DFT results

We ran r²SCAN on C on O's site next to Cl on O's site in alpha-Al2O3 (R-3c) (charge +1) (remark: such values missed their lab check, which had only other elements) and found that its initial-state ΔBE(Al 2p) vs. defect-free crystal (single atom at r = 1.8 Å from defect center) is 0.22 eV, its initial-state ΔBE(Al 2p) vs. defect-free crystal (single atom at r = 2.3 Å from defect center) is -0.13 eV, its initial-state ΔBE(Al 2p) vs. defect-free crystal (single atom at r = 2.4 Å from defect center) is -0.13 eV, its aluminum 2p initial-state core-level shift (CLS) in binding energy with respect to the pristine crystal, for the one atom with the lower value among 2 inequivalent types 2.6 Å from the center of the defect is 0.00 eV, its initial-state Al 2p core-level binding energy shift relative to the pristine crystal for an atom 2.6 Å from the defect center (higher value of 2 inequivalent site types at that distance) is 0.56 eV and its initial-state ΔBE(Al 2p) vs. defect-free crystal (single atom at r = 2.8 Å from defect center) is 0.56 eV.
We ran r²SCAN on B on Al's site next to a vacancy of Al in wurtzite AlN (P63mc) (charge -3) (remark: such values missed their lab check, which had only other elements) and found that its Al 2p BE(defective) − BE(pristine), initial state only, 3-atom mean for the higher-valued of 2 kinds of site at 4.0 Å from the defect centre is -0.98 eV and its ΔE_B(Al 2p) relative to the perfect crystal (initial state, mean of 2 atoms 4.1 Å from the defect centre) is -1.69 eV.